DFT results

Formula  System  Theory  Product-state bond length of the newly formed N–Si bond [Å]  Product-state bond length of the newly formed H–Si bond [Å]
otherwise H-covered Si(001)-(2×1) with SB steps (rebonded)  reaction NH3(g) → NH2* + H* (dissociative adsorption) at the two atoms of the upper terrace's last dimer (bare Si and bare Si), 4.73 nm² cell  r2SCAN+rVV10  1.73  1.50